Simulation summary

Task: estimate the r²SCAN result for RuMoNb$_2$ in P4/mmm.
Answer: average net Bader charge per Nb atom 0.91 e, average net Bader charge per Mo atom -0.49 e and average net Bader charge per Ru atom -1.33 e

Q: What does r²SCAN give for Nb14RuPt in Cmmm?
A: The width of the photon-energy range with hyperbolic dispersion is 0.00 eV and the mean imaginary dielectric constant ε₂ due to interband transitions at wavelengths of 800 to 2500 nm is 62.

Q: What does r²SCAN give for AlBaGeH in P3m1?
A: The modulus of rigidity is 40.6 GPa, the E-modulus is 96.1 GPa, the Poisson's ratio ν is 0.18, the ρ$_{calc}$ is 4.59 g/cc, the B is 48.9 GPa and the universal anisotropy index A^U is 0.82.

Q: What does r2SCAN+U shifted to the HSE06 gap give for FeKAs$_2$O$_7$ in P$\bar{1}$?
A: The refractive index in the long-wavelength limit is 1.77, the ε$_{inf}$ is 3.12, the RI at 589 nm is 1.80, the static electronic birefringence is 0.023, the birefringence (λ = 589 nm) is 0.026 and the Abbe number is 28.

Task: estimate the r²SCAN result for AlPt$_2$Ca$_2$ in Immm.
Answer: calculated band gap in the presence of spin-orbit coupling 0.00 eV

Task: estimate the r2SCAN shifted to the HSE06 gap with spin–orbit coupling result for Bi$_2$Sr$_2$RbCs in P4mm.
Answer: index of refraction at 589 nm for light polarized perpendicular to the c-axis 3.33 and refractive index n$_c$ at 589 nm 3.20

Task: estimate the r²SCAN result for Rh$_3$Cu$_3$S$_8$ in R$\bar{3}$m.
Answer: compression modulus 112 GPa

Q: What does r2SCAN+rVV10 give for RbEuPSe₄ in P2₁/m, #11?
A: The formation energy from the elements is -1.2 eV per atom.

Q: What does r²SCAN give for BiZrMg$_6$ in Amm2?
A: The average net Bader charge per Mg atom is 0.78 e, the average net Bader charge per Zr atom is -2.51 e and the average net Bader charge per Bi atom is -2.20 e.

Task: estimate the r2SCAN+U+rVV10 result for Fe$_2$EuCl$_8$ in P2/c.
Answer: volume 27 Å³ per atom

Q: What does r2SCAN+rVV10 give for SnInSb$_2$ in R$\bar{3}$m?
A: The volume is 28 Å³ per atom.

Task: estimate the r2SCAN+rVV10 result for In$_2$Sr$_5$P$_6$ in Pbam.
Answer: electron effective mass along c 0.24 m0, m$_e$* along b 0.35 m0 and electron effective mass m$_e$* along the a direction 1.6 m0

Q: What does r²SCAN give for ZnAgMg in Immm?
A: The n(Ag 4d) per atom summed over filled states is 9.9, the occupied Ag 4d band center relative to the Fermi level is -5.38 eV, the n(Zn 3d) per atom summed over filled states is 10 and the occupied Zn 3d band center relative to the Fermi level is -7.68 eV.

Q: What does r2SCAN+U give for SrMoF6 in C2/m?
A: The volume is 20 Å³ per atom.

Task: estimate the r²SCAN result for TaInS$_2$ in P6$_3$/mmc.
Answer: bare intraband plasma frequency ħω_p 3.99 eV, lowest bare plasma energy over all polarisations 2.88 eV, lowest plasmon excitation energy 19.74 eV, total solar absorptance of an opaque surface 52 %, daylight transmission at 10 nm thickness 55 % and width of the photon-energy range with hyperbolic dispersion 0.33 eV

Task: estimate the r²SCAN result for Rh$_3$RuY$_2$Si$_4$ in P$\bar{4}$m2.
Answer: n(Si 3p) per atom summed over filled states 2.8 and occupied Si 3p band center relative to the Fermi level -3.97 eV

Q: What does r2SCAN+rVV10 give for PtK$_2$As$_2$ in Cmcm?
A: The electron effective mass m* is 0.69 m0.

Q: What does r²SCAN give for GaAu$_6$Zr in C2/m?
A: The real part of the relative permittivity at 633 nm is -5.6 and the imaginary dielectric function ε$_2$(633 nm) is 25.

Q: What does r2SCAN+rVV10 give for PbCdSnCl₆ in P4₂nm, #102?
A: The average net Bader charge per Pb atom is 1.36 e, the average net Bader charge per Cd atom is 1.25 e, the average net Bader charge per Sn atom is 1.38 e and the average net Bader charge per Cl atom is -0.66 e.

Task: estimate the r²SCAN result for ZnAu$_2$Sr$_4$ in R$\bar{3}$m.
Answer: ρ × λ (worst axis) 20.7 ×10⁻¹⁶ Ω m²

Q: What does r²SCAN give for PtCo$_2$MnN in P4/mmm?
A: The Drude plasma energy ħΩ_p is 3.74 eV, the r.m.s. Fermi speed is 3.46 ×10⁵ m/s, the ρλ is 13.8 ×10⁻¹⁶ Ω m², the lowest plasma frequency ω$_p$ is 3.41 eV, the ħω_p (max) is 4.32 eV and the resistivity × MFP along the best axis is 10.7 ×10⁻¹⁶ Ω m².

Task: estimate the r²SCAN result for Pt$_6$Sr$_2$GeP in Pmmn.
Answer: bare intraband plasma frequency ħω_p 3.38 eV, lowest bare plasma energy over all polarisations 3.05 eV, lowest plasmon excitation energy 12.04 eV, total solar absorptance of an opaque surface 41 %, daylight transmission at 10 nm thickness 27 % and width of the photon-energy range with hyperbolic dispersion 0.00 eV

Q: What does r²SCAN give for KOs(PO4)2 in R-3?
A: The convex hull distance ΔE$_{hull}$ is 9 meV per atom, the cohesive energy is 5.21 eV per atom, the ρ$_{calc}$ is 4.16 g/cc and the formation energy with SOC is -2.004 eV per atom.

Q: What does r²SCAN give for Pd$_2$CuSe$_2$ in Ibam?
A: The ρ × λ (worst axis) is 22.0 ×10⁻¹⁶ Ω m².

Q: What does r²SCAN give for Y2Mg17 in R-3m?
A: The DOS at E$_F$ is 0.39 per eV per atom.

Task: estimate the r2SCAN+U+rVV10 result for VSn$_2$NaCl$_8$ in P2/m.
Answer: splitting between the top valence band and the next same-spin band 0.19 eV

Q: What does r²SCAN give for Hf4InAl in C2/m?
A: The Im ε$_{inter}$ at ħω = 0.5 eV is 46, the Im ε$_{inter}$ at ħω = 0.75 eV is 38, the Im ε$_{inter}$ at ħω = 1 eV is 33, the Im ε$_{inter}$ at ħω = 1.25 eV is 29, the Im ε$_{inter}$ at ħω = 1.5 eV is 26 and the Im ε$_{inter}$ at ħω = 2 eV is 21.

Task: estimate the r²SCAN result for Fe4Pd5Ag in P4/mmm.
Answer: Drude plasma energy ħΩ_p 6.31 eV, r.m.s. Fermi speed 5.70 ×10⁵ m/s, ρλ 8.91 ×10⁻¹⁶ Ω m², lowest plasma frequency ω$_p$ 5.80 eV, ħω_p (max) 6.56 eV and resistivity × MFP along the best axis 7.50 ×10⁻¹⁶ Ω m²

Q: What does r²SCAN give for CsNaGa2H8 in R-3?
A: The in-plane electron effective mass m*$_{ab}$ is 0.60 m0 and the electron effective mass along c is 0.72 m0.

Q: What does r2SCAN+rVV10 give for RaHCl in P4/nmm?
A: The electron DOS effective mass is 0.53 m0, the conduction-band effective DOS at 300 K is 9.6e+18 cm^-3, the energy separation between the two lowest conduction bands is 0.59 eV, the effective mass of a hole (m*$_h$) is 1.9 m0, the hole density-of-states effective mass is 7.1 m0 and the hole effective density of states (Nv) at 300 K is 4.7e+20 cm^-3.

Q: What does HSE06 give for CuLi$_3$O$_2$F$_2$ in Cmmm?
A: The calculated E$_g$ is 3.0 eV.

Q: What does r²SCAN give for GaVSe3 in Pnma?
A: The electric field gradient (EFG) V$_{zz}$ at gallium nuclei is 1.07 ×10²¹ V/m², the EFG asymmetry parameter η at the Ga site is 0.42, the absolute value of eQV_zz/h at the gallium nucleus is 4.41 MHz, the highest pure quadrupole resonance frequency of gallium is 2.27 MHz, the electric field gradient (EFG) V$_{zz}$ at vanadium nuclei is -7.01 ×10²¹ V/m² and the EFG asymmetry parameter η at the V site is 0.24.